At the HSE06 level, an adatom of Sb on free-standing monolayer phosphorene (remark: such sites, shapes and spins missed their lab check) shows a height of the Sb atom above the sheet's outer atomic plane (charge 0) of 1.73 Å, a Bader charge of the Sb atom (charge 0) of 0.28 e, a net spin moment (charge -1) of 0.0 μB, a distance from the Sb atom to its nearest neighbour, P (charge -1) of 2.39 Å, a height of the Sb atom above the sheet's outer atomic plane (charge -1) of 1.71 Å and a Bader charge of the Sb atom (charge -1) of 0.15 e.